We ran EAM (force field) on rhombohedral Fe$_5$Ni$_3$Pt$_2$ (space group R$\bar{3}$m, rhombohedral) (remark: without LO-TO splitting) and found that its top zone-centre optical mode is 285 1/cm. We ran MACE-MPA-0 (machine-learned potential) on rhombohedral Ga$_2$Al$_3$As$_3$Sb$_2$ (space group R3m, rhombohedral) (remark: without LO-TO splitting) and found that its top zone-centre optical mode is 347 1/cm. When TaPd3 (space group Pm-3m) is calculated with rev-vdW-DF2 (remark: without LO-TO splitting), the top zone-centre optical mode is 207 1/cm. We ran PBEsol on CaMgGe (space group F-43m) (remark: without LO-TO splitting) and found that its top zone-centre optical mode is 226 1/cm.